DFT results

Task: estimate the r2SCAN+rVV10 result for initially bare CoSi2(111), ending in a Si-Co-Si trilayer, after adsorbing 8.2 N per nm² (1.10 nm² cell) (remark: a rebuilt layer, which a real surface needn't reach; from a provisional projection).
Answer: average ICOHP per intact Si–Co backbond prior to modification, for raised surface Si coordinated to 1 added N -1.73 eV and mean ICOHP per surviving Si–Co back bond on the modified surface (lifted surface Si bonded to 1 of the added N atoms) -0.71 eV

Q: What does ωB97M-V//ωB97X-D3(BJ) give for the gas-phase dissociation IrCp(CO)(thf)⁺ → IrCp(CO) + THF⁺ (thf: tetrahydrofuran) (remark: not checked against measurements; a ground state's spin is unsure)?
A: The reaction energy for dissociation at 0 K is 4.57 eV.

Q: What does r2SCAN+rVV10 give for acetic acid adsorbed on bare tetragonal W2N(001), of the β-Mo2N type (non-dissociative adsorption, θ = 0.68 nm⁻²) (remark: this method missed its lab check; the surface is metastable, as it has a lower form; at best metastable, as a reacted form is lower in r2SCAN+rVV10)?
A: The binding energy to the surface (negative if bound) is -2.60 eV.

Task: estimate the ωB97M-V/SMD//B3LYP-D4 result for the intermediate of the H2F3⁻ anion breaking the Si-N linkage in the SiN_x cluster model SiH(OH)2-NHSiH3 in aqueous solution (3 further explicit waters, etchant at 1 mol/L, associative path; at this point: adduct).
Answer: Wiberg bond order between the central Si and the leaving N 0.32, charge of the central Si in Knizia's intrinsic atomic orbital scheme 1.65 e, IAO-derived partial atomic charge on the N being displaced -0.95 e and Wiberg bond order of the new Si–F bond 0.51

Task: estimate the r2SCAN+rVV10 on rescaled r2SCAN geometries result for diffusion of interstitial Cl in Si2 Zr1 (Cmcm) (at the energy minimum Cl displaces one Si atom and sits on its lattice site) (remark: not checked against measurements; reaching this path from the most stable site may cost more).
Answer: [100] migration barrier ΔE_mig without zero-point vibrational energy (ZPVE) 1.17 eV and energy barrier for [100] diffusion with zero-point vibrational energy from r2SCAN 1.16 eV

Task: estimate the RPBE//r2SCAN+rVV10 result for the reaction Al(OiPr)* + 2 F* → Al vacancy + AlF2(OiPr)(g) at a top Al atom (originally bonded to 6 F) on α-AlF3(01-12), six-coordinated site (1.92 nm² surface cell) (remark: not checked against measurements).
Answer: etch product desorption energy 3.07 eV

Task: estimate the r2SCAN molecular dynamics result for the Te recoil in Sb2 Te3 (tetradymite structure, PKA bonded to 3 Sb, 140-atom supercell at 0 K, r2SCAN+rVV10 lattice constants, recoil direction [-1 0.34 0.66 -0.45], 100° off the nearest bond direction, impact parameter 1.7 Å to the Te atom 3.5 Å ahead, single trajectory at a PKA energy of 17.2 eV).
Answer: residual Sb vacancy count 0.00, residual Te vacancy count 0.00, number of surviving interstitials, off-site atoms and antisites 1, number of same-species replacements 0.00 and final distance of the primary recoil atom from its original lattice site 2.0 Å

Task: estimate the r2SCAN molecular dynamics result for one impact of a neutral 25 eV Ar atom on α-cristobalite SiO2(101) bearing 2.4 trimethylsiloxy groups and 2.4 OH per nm² (incident along the normal, on a line that passes 1.79 Å from H 0.4 Å above the top and 1.19 Å from H 0.1 Å below the top, slab at 0 K) (remark: the total energy wasn't well conserved; one trajectory, not a mean).
Answer: final kinetic energy E_k of the atoms left behind after a 445 fs simulation 5.08 eV, net potential energy gained by the end of the 445 fs simulation 5.66 eV and time-integrated power lost through damping to the surrounding solid at the end of the 445 fs trajectory 14.24 eV